Pd2Y5 (No. 15) / r²SCAN / minimum Y–Pd interatomic distance 2.83 Å
Br8CsPa2 (No. 2) / r2SCAN+rVV10 / valence band effective density of states Nv at 300 K 7.4e+20 cm⁻³ / splitting between the top valence band and the next same-spin band 0.11 eV / energy separation between the spin-up and spin-down valence-band maxima 2.42 eV
magnesium hydride (MgH2) (No. 61) / r2SCAN+SOC / valence-band spin-splitting energy 0.00 meV / valence-band linear Rashba/Dresselhaus spin-splitting coefficient 0.00 eV Å / spin splitting of the conduction band 0.00 meV / SOC-induced spin-splitting parameter α (conduction band) 0.00 eV Å
IrSn6Y2 (No. 65) / r²SCAN / formation enthalpy -0.52 eV/atom